Simulation summary

| Formula | Symmetry | Case | Method | Remark | Result | expt. |
|---|---|---|---|---|---|---|
| Lu2Si2O7 | C2/m | Se substituting for O (site 3 of 3), 1 in 28 | MS1 | doubtful: it includes the strain energy of another functional's geometry | energy of substitution 5.24 eV | - |
| Bi5Sb3S12 | No. 6 | - | r2SCAN+D3(BJ) | - | theoretical band gap 1.47 eV | - |
| Cu2SiO3 | No. 36 | Al_Si center, site fraction 1/6 | DFT (r2SCAN) | - | energy of substitution 0.12 eV | - |
| VB2F8 | C2/m | neutral Li interstitial, 33-atom cell, from the pure elements | BEEF-vdW | doubtful: it includes the strain energy of another functional's geometry | E_f -0.80 eV | - |
| CuO | No. 131 | - | r2SCAN+rVV10 | - | near-Fermi-level density of states (DOS, window half-width ≈ 0.4 eV) 0.566 states/eV per atom | - |
| KO3I | P21/m | (100) surface, 8.3 Å film | hybrid DFT (HSE06) | - | theoretical band gap 4.67 eV | bulk KO3I (P1): optical gap = 4.02 eV (single crystal, 298 K, optical absorption edge) |
| Pu2Ir3Rh3B4 | No. 191 | neutral Ir_Rh center, calculated in a cell of 24 atoms | hybrid DFT (HSE06) | - | near-Fermi-level density of states (DOS, window half-width ≈ 0.4 eV) 0.219 states/eV per atom; spin polarisation of the electronic states near the Fermi level 24.15 %; cell spin magnetic moment 21.5 μB; largest local magnetic moment (spin contribution) 5.104 μB | - |
| ordered Sn0.5Ge0.125Si0.375 | No. 1 | neutral V_Ge center, calculated in a cell of 32 atoms | DFT (r2SCAN) | - | near-Fermi-level density of states (DOS, window half-width ≈ 0.4 eV) 0.180 states/eV per atom | - |